First-principles data

With r2SCAN, we obtain for a dilute Sc solute in hexagonal ditungsten nitride (W2N) (P6_3/mmc, No. 194) a heat of solution of Sc on W's site of -0.94 eV, a heat of solution of Sc on W's site at saturation of 2.46 eV and a change of volume by one atom of Sc on W's site of 2.8 Å³.